otherwise clean Si(001)-2×1, strained by −3.0% in its plane, reaction SiH3* → SiH2* + H* (decomposition of an adsorbed fragment; the group's H moves to a surface Si atom that is three or more bonds from its site, and its Si atom bonds to a surface Si atom that is two bonds from its site) at the two atoms of one dimer (Si-SiH3 and Si-H), 2.22 nm² cell | r²SCAN+rVV10 | ZPVE correction to the activation barrier: -0.07 eV
α-cristobalite SiO2(101) with 4.9 single silanols per nm², reaction O-Hf(OMe)3* + H2S → O-Hf(OMe)2(SH)* + MeOH (co-reactant's ligand exchange; following O-H* + Hf(OMe)4 → O-Hf(OMe)3* + MeOH; the grafted Hf is bonded to one O and one OH of the surface), 1.63 nm² cell | r²SCAN+rVV10 | ZPE shift of the forward reaction barrier, from the adsorbed state: -0.05 eV | difference in zero-point energy between the transition state and the separated reactants: 0.01 eV | zero-point correction to E_ads before reaction: 0.06 eV | ZPE(separated products) − ZPE(separated reactants): 0.09 eV